First-principles data

CuHg2BSe4 in I-4
functional: HSE06+SOC
undoped Seebeck coefficient (a, 300 K): -870 μV/K
undoped Seebeck coefficient (a, 600 K): -442 μV/K
undoped Seebeck coefficient (a, 900 K): -298 μV/K
undoped Seebeck coefficient (c, 300 K): -777 μV/K
undoped Seebeck coefficient (c, 600 K): -369 μV/K
undoped Seebeck coefficient (c, 900 K): -230 μV/K